{"compound": "underdense amorphous InGaZnO4 of density 5.53 g/cm³", "system": "Zn atom (bonded to 4 O; 3.70 Å from the defect) at an O vacancy (charge +2; the missing O was bonded to 2 In and 1 Zn; nearest metals Zn at 2.8 Å, In at 2.9 Å, Zn at 3.2 Å, In at 3.3 Å and Ga at 3.6 Å)", "method": "r²SCAN", "remark": "not checked against measurements; a learned potential made the glass; without the cell's charged background, about 0.2 eV higher per unit of positive charge; with the core hole its sign may differ", "initial-state Zn 1s binding-energy shift (relative to its element's mean in the defect-free film) [eV]": -0.45, "initial-state Zn 1s binding-energy shift (relative to the same atom without the defect) [eV]": -0.07}
{"compound": "gas-phase reaction SiI2(CH3)2 → SiI2CH2 + CH4", "method": "ωB97M-V//PBE0-D3(BJ)", "remark": "not checked against measurements", "reaction enthalpy at 298 K [kJ/mol]": 242.3}
{"compound": "gaseous AlCl3(PMe3)", "system": "name: trichloro(trimethylphosphine)aluminium", "method": "ωB97X-D3(BJ)", "Al-Cl distance (center to ligand) [Å]": 2.119, "Al-P distance [Å]": 2.377, "Cl-Al-Cl angle [degrees]": 116, "Cl-Al-P angle [degrees]": 102}
{"compound": "reaction Al(CH3CH(CH2)CH3)2(Me-amd)* → Al(CH3CH(CH2)CH3)2* + Me-amd* on Al-terminated RuAl(100)", "system": "Me-amd: N,N'-dimethylacetamidinate", "method": "RPBE//rev-vdW-DF2", "remark": "no saddle was found on the path; the top lies below the separated reactants or products", "energy of the proposed path's top relative to the gas-phase reactant [eV]": 0.25}
{"compound": "pristine (110) surface of NiAl", "system": "reaction [C6H6N]* + MoCl5 → Cl* + [C6H6N]MoCl4 at a full inhibitor layer of aniline (bound by aniline → C6H6N* + ½ H2; 4.3 per nm²), 0.92 nm² supercell", "method": "optB88-vdW//r2SCAN+rVV10", "remark": "not checked against measurements; a lower path may exist; from a constrained structure, not a true saddle; the top may be a constrained point on the way into the layer", "transition-state energy (relative to the separated reactants) [eV]": 1.07}
{"compound": "zincblende GeSi", "space_group": "F-43m, No. 216", "system": "Ta_Si defect, alloy with ordered site occupancies, energetically preferred defect structure taken separately for each charge", "method": "HSE06", "remark": "not checked against measurements", "lowest principal value of the elastic dipole (positive if it expands the crystal) (charge +1, Fermi level at the valence band top) [eV]": -11.5, "middle principal value of the elastic dipole (positive if it expands the crystal) (charge +1, Fermi level at the valence band top) [eV]": -0.7, "highest principal value of the elastic dipole (positive if it expands the crystal) (charge +1, Fermi level at the valence band top) [eV]": 7.1}
{"compound": "amorphous In-Ga-Zn oxide (In:Ga:Zn = 2:1:2)", "system": "random atom, defect-free", "method": "HSE06 ΔSCF on r2SCAN geometries", "remark": "not checked against measurements; a learned potential made the glass", "core-level Ga 2p binding-energy shift (relative to its element's mean in the defect-free film, mean over 8 sites) [eV]": -0.05, "core-level Ga 2p binding-energy shift (relative to its element's mean in the defect-free film, lowest of 8 sites) [eV]": -0.30, "core-level Ga 2p binding-energy shift (relative to its element's mean in the defect-free film, highest of 8 sites) [eV]": 0.30, "scatter (1σ) of the core-level Ga 2p binding-energy shift (over 8 sites) [eV]": 0.20, "core-level In 3d binding-energy shift (relative to its element's mean in the defect-free film, mean over 8 sites) [eV]": -0.05, "core-level In 3d binding-energy shift (relative to its element's mean in the defect-free film, lowest of 8 sites) [eV]": -0.40}
{"compound": "clean (110) surface of tungsten", "system": "reaction [C2H3O2]* + Mo(PhEt)2 → [C2H3O2]Mo(PhEt)* + PhEt (Mo(PhEt)2 = bis(ethylbenzene)molybdenum) at a full inhibitor layer of acetic acid (bound by AcOH → C2H3O2* + ½ H2; 7.4 per nm²), less one molecule per cell,, 1.48 nm² supercell", "method": "optB88-vdW//r2SCAN+rVV10", "remark": "not checked against measurements", "reaction energy (from the separated reactants to the separated products) [eV]": 2.13}
{"compound": "Ta2N", "space_group": "P-31m", "system": "Ti migration by the vacancy mechanism, on Ta's site, paired with a vacancy of Ta, rich limits set by the pure elements or spontaneous vacancies, ignoring other compounds", "method": "optB86b-vdW on r2SCAN geometries", "remark": "the same calculation in r2SCAN missed its lab check; diffusion in real samples may be far faster", "activation energy of diffusion with equilibrium vacancies (Ta-rich) [eV]": 6.09, "activation energy of diffusion with equilibrium vacancies (N-rich) [eV]": 4.54}
{"compound": "periclase (magnesium monoxide)", "system": "Be_Mg defect, charge-neutral defect, Be displaced from the lattice site after relaxation", "method": "PBEsol (partly with r2SCAN force constants) + T-matrix and Boltzmann transport", "remark": "the same calculation in r2SCAN missed its lab check", "lattice thermal conductivity at 300 K (1e17 defects/cm³) [W/(m K)]": 54.2, "lattice thermal conductivity at 300 K (1e18 defects/cm³) [W/(m K)]": 54.1, "lattice thermal conductivity at 300 K (1e19 defects/cm³) [W/(m K)]": 52.6, "lattice thermal conductivity at 300 K (1e20 defects/cm³) [W/(m K)]": 43.3, "lattice thermal conductivity at 300 K (1e21 defects/cm³) [W/(m K)]": 23.8}
{"compound": "hydroxylated β-Ga2O3(010) surface (5.8 terminal OH nm⁻², 5.8 bridging OH nm⁻²)", "system": "reaction O-H* + GaMe3 → O-GaMe2* + CH4 (first ligand exchange), 1.37 nm² surface cell", "method": "transition-state theory on r2SCAN+rVV10", "remark": "this method missed its lab check on barriers", "log10 of the rate constant of crossing the barrier in s⁻¹ (from the adsorbed state, 400 °C)": 8.1}
{"compound": "gas-phase reaction BiH2(NiPr2) → BiH3 + iPrN=CMe2", "method": "r2SCAN-D4//PBE0-D3(BJ)", "remark": "not checked against measurements", "reaction enthalpy at 298 K [kJ/mol]": 29.1}